Computed values

When Ba5Sb2O2 (P4/mmm) is calculated with HSE06 with spin–orbit coupling, the intrinsic Seebeck coefficient along the a axis at 600 K is 239 μV K⁻¹, the intrinsic Seebeck coefficient along the a axis at 900 K is 152 μV K⁻¹, the thermopower S (undoped, c direction, 600 K) is -408 μV K⁻¹ and the thermopower S (undoped, c direction, 900 K) is -292 μV K⁻¹.